Computed values

r2SCAN on r2SCAN+rVV10 geometries run on bare Co(0001), Cl atom (in Cl2Si; bonded to Si; one of 2 alike) of reacted SiCl4 (split into Cl2Si (on Co) and 2 × Cl (on Co)), coverage 1.19 per nm² (remark: other products may be lower) finished: Bader charge of Cl (ground state) = -0.73 e, Bader charge of Cl (with the core hole, counting its charge) = -0.07 e, adsorbate's gain of Bader electrons with the core hole (which overstates the charge transfer) = 0.82
ωB97M-V/C-PCM//B3LYP-D4 run on NH3 + Si2H6 → SiH3(NH2) + SiH4 (in water), 1 M undissociated species in pure water, implicit solvent only (remark: checked against only a few measurements) finished: Gibbs energy of reaction at 25 °C = -42.9 kJ/mol
r2SCAN run on Si at the Σ3 (111)[1-10] symmetric tilt grain boundary in bcc W, substituting on the most open W site, one solute atom per 0.70 nm² (remark: this method missed its lab check) finished: segregation energy from a substitutional site in bulk W (negative if bound) = -0.33 eV
transition-state theory on r2SCAN+rVV10 run on amorphous Si3N4 surface with 4.3 NH2 nm⁻² and 4.3 NH nm⁻², reaction [C2H3O2]* + Mo(C6H6)2 → [C2H3O2]Mo(C6H6)* + C6H6 at a full inhibitor layer of acetic acid (bound by AcOH + NH2* → C2H3O2* + NH3; 4.3 per nm²), less one molecule per cell,, 1.16 nm² slab cell, gas phase at 10 Pa (remark: not checked against measurements; a structure isn't fully relaxed; from a constrained structure, not a true saddle; its edge-sharing tetrahedra may be unusually reactive; one patch of a glass that a learned potential made; the separated products may be too high; the slab has a lower form; the true top may be higher; with estimated vibrations) finished: log10 of the net rate per site in s⁻¹, ignoring competing reactions (150 °C) = 0.3, log10 of the net rate per site in s⁻¹, ignoring competing reactions (250 °C) = 0.2, log10 of the net rate per site in s⁻¹, ignoring competing reactions (350 °C) = 0.1
ωB97X-D3(BJ) run on gaseous SeCl(OiPr)⁻, doublet, anion of: chloro(isopropoxo)selenium finished: Se-Cl distance = 2.622 Å, Se-O distance = 1.871 Å, Cl-Se-O angle = 161 degrees
r2SCAN run on w-aluminum nitride, C at the N position, total spin moment of 1 μB in the 0 charge state and 0 μB in the -1 charge state (remark: this level is far from its measurements) finished: mass-weighted displacement ΔQ between the charge states (0/-1) = 1.11 amu^½ Å, largest displacement of an atom between the charge states (0/-1) = 0.09 Å
r2SCAN run on Cd-doped InAs (F-43m, 2.8×10²⁰ cm⁻³, 1.56% of In sites substituted), neutral dopants in a periodic supercell, lattice constants fixed at the undoped r2SCAN+rVV10 values, without SOC (remark: not checked against measurements) finished: shift of the valence band edge on doping (aligned at the host's cores) = 0.044 eV, spectral weight kept by the valence band edge = 97 %, share of the valence band edge on Cd = 1.4 %, shift of the conduction band edge on doping (aligned at the host's cores) = 0.035 eV, spectral weight kept by the conduction band edge = 99 %, share of the conduction band edge on Cd = 0.5 %
rev-vdW-DF2 run on surface reaction SiCl2I2* → SiClI2* + Cl* on the Si-terminated PtSi(011) surface (axes b < a < c) (remark: further bonds break past the saddle) finished: Si-Cl distance in the transition state (breaking bond) = 2.25 Å, magnitude of the transition state's imaginary frequency (rigid slab) = 65 cm-1, net Bader charge on the adsorbate in the transition state = -0.27 e, zero-point correction to the forward barrier = -0.03 eV